Computed values

When Al (phase not stated) is measured, the work function is 4.41 eV (one particular crystal face). Calculations on the (10-11) surface of hcp Al with r²SCAN yield a vacuum work function of 4.24 eV.
Calculations on the (103) surface of ZnAl2Te4 [I-42m] with r²SCAN yield an ionization potential (IP) of 5.84 eV.
With r²SCAN+rVV10, we obtain for the (012) surface of Bi2O2ICl2 [P-1] (remark: may be polar) a surface energy σ of 0.41 J m-2.
In the lab, Nb2PbO6 (changbaiite, R3m) shows a refractive index of 2.485 (at 589 nm, in the basal plane). With HSE06, of the electrons alone, at long wavelengths, we obtain for Nb2PbO6 [Pbcn] a real part of the refractive index of 2.215 and a Δn of 0.153.
With r²SCAN, we obtain for In8Sn2O15 [C2/c] (wavelength: 633, thickness: 10) a plasma energy (minimum over polarisation directions) of 2.95 eV, a ratio of the two largest principal plasma energies (smaller/larger) of 0.96, a width of the transparency window above the lowest plasmon of 3.05 eV, a reflectance at 633 nm of 1 %, a plasmonic quality factor −ε_1/ε_2 at 633 nm of 0.00 and a L* value of 17.
With r²SCAN, we obtain for RbBa4Zr4N8F [I4/mmm] a calculated bandgap of 1.51 eV.
With r²SCAN, we obtain for Ti11Sc4MgN17 [P1] (wavelength: 633, thickness: 10) a spectrally averaged (400–700 nm) volume-normalised absorption of a small nanosphere in water of 14.6 μm² per μm³, a spectrally averaged (700–1350 nm) volume-normalised absorption of a small nanosphere in water of 17.2 μm² per μm³ and an average interband ε_2 from 800 to 2500 nm of 24.2.
With r²SCAN, we obtain for Sc3Pt2AuSiSb2 [Imm2] an elastic shear modulus of 55 GPa and a Young's modulus (Y) of 144 GPa.
With r²SCAN, we obtain for Hf8C5 [R-3m] a formation energy from the elements of -0.87 eV per atom.
With HSE06+D3, we obtain for S12CO2 [C2/m] a calculated bandgap of 3.25 eV.
Calculations on Cu2Co2Hf3Sb4 [Cmm2] with r²SCAN yield a formation energy from the elements of -0.41 eV per atom.
Experimentally, As2Te3 (C2/m) has a formation enthalpy of -9 kcal/mol (298 K). With r²SCAN+rVV10, we obtain for As2Te3 [P2_1/c] a formation energy from the elements of 0.02 eV per atom.
Calculations on the (11-20) surface of SF7B [P-3] with r²SCAN+rVV10 yield a surface energy σ of 0.07 J m-2.
With r²SCAN, we obtain for the (111) surface of Al2Si2O7 [C2/m] (remark: perhaps lowered by a distortion) a surface energy σ of 0.71 J m-2.
Calculations on the (010) surface of Cd3MgSb8 [C222] with r²SCAN+rVV10 yield a surface energy σ of 0.47 J m-2.
Calculations on Zr4B6S [P63/mmc] with phonons alone in r²SCAN, at 300 K yield a mean free path of conduction electrons at room temperature with the r2SCAN meta-GGA of 31.1 nm.
Calculations on PdGe2 [Fm-3m] with r²SCAN yield a total magnetic moment per atom of 0.00 Bohr magnetons per atom.
Calculations on the (001) surface of V4TaC5 [I4/m] with r²SCAN yield a surface energy σ of 1.42 J m-2.
Calculations on AgGeTe3 [R3m] with r²SCAN+D4 yield a formation energy with respect to competing phases of 80 meV/atom and a density of states at the Fermi level of 0.53 per eV per atom.
With r²SCAN, we obtain for Be2Pd [I4/mmm] a density ρ of 6.70 g/cm³, a formation energy with respect to competing phases of 95 meV/atom, a cohesive energy of 4.25 eV per atom and a density of states at the Fermi level of 0.31 per eV per atom.
With r²SCAN, we obtain for GaPdO2 [P6_3/mmc] an electrical resistivity due to phonon scattering at room temperature in the direction of highest conductivity, calculated with r²SCAN of 3.99 μΩ cm, a resistivity anisotropy ρ_max/ρ_min (r2SCAN) of 19.58, a phonon-limited resistivity at 77 K from the Ziman formula (r2SCAN) of 0.91 μΩ cm, a phonon-limited temperature coefficient of resistivity α (r2SCAN, 300 K) of 0.394 % per K, a r2SCAN Drude scattering time τ at room temperature of 55.5 fs and a Drude plasma frequency calculated with r2SCAN of 3.89 eV.
With r²SCAN+rVV10, we obtain for MnKHTe [Cmcm] a B_0 of 19 GPa.
Calculations on Ru3Hf2Sb2 [R3m] with an optimally tuned hybrid (PBE-based) yield a tuned short-range exact-exchange admixture of 4.1 % and a second central moment of the Wannier function used in the tuning procedure of 2.69 Å².
With r²SCAN+rVV10, we obtain for Bi2OI4 [P-1] a density ρ of 6.02 g/cm³, a formation energy with respect to competing phases of 109 meV/atom and a cohesive energy of 2.62 eV per atom.
With r²SCAN, we obtain for K3Li2Nb5O15 [P4bm] an elastic shear modulus of 67 GPa and a Young's modulus (Y) of 168 GPa.
Measurements on Mg2SiO4 (Pnma) find a thermal conductivity of 3.336 W/(m K) (forsterite, ceramic) and a thermal conductivity of 3 W/(m K) (forsterite, ceramic, approximate typical value). With Boltzmann equation in PET-MAD, on a structure that the potential relaxed and DFT didn't, we obtain for Mg2SiO4 [Pnma] (temperature: 300) a relative coherence contribution to the lattice thermal conductivity at room temperature (BTE, machine-learned potential) of 5.00 %, a proportion of heat-carrying phonon scattering due to 4-phonon interactions at room temperature (Peierls-Boltzmann equation, machine-learning force field) of 3.7 %, a phonon MFP at 50% of cumulative κ_L at room temperature from the Boltzmann transport equation with an MLIP of 26.4 nm, a phonon thermal conductivity along a at room temperature from the BTE with MLIP force constants of 5.32 W m⁻¹ K⁻¹, a lattice contribution to the thermal conductivity along b at room temperature (Boltzmann transport, ML interatomic potential) of 11.52 W m⁻¹ K⁻¹ and a κ_ph ∥ c (300 K, BTE, ML potential) of 13.44 W m⁻¹ K⁻¹.
With r²SCAN+rVV10, we obtain for MgCa2Te3 [P-3m1] a formation energy from the elements of -1.60 eV per atom.
With r²SCAN, at 300 K with vibrations, we obtain for HgCaO2 [R-3m] a r2SCAN volume at room temperature including vibrational effects of 17.45 Å^3/atom.
Calculations on V5Ta3O20 [P1] with r²SCAN+U, of the electrons alone, at long wavelengths yield a Δn of 0.202 and a real part of the refractive index of 2.227.
With r²SCAN+U+rVV10, we obtain for ZrMnF6 [R-3] a total magnetic moment per atom of 0.00 Bohr magnetons per atom.
Calculations on the (101) surface of As6S4 [P-4m2] with r²SCAN+rVV10 yield a surface energy σ of 0.10 J m-2.
Calculations on Na3Li3Ge2 [P63/mcm] with r²SCAN yield a total magnetic moment per atom of 0.00 Bohr magnetons per atom.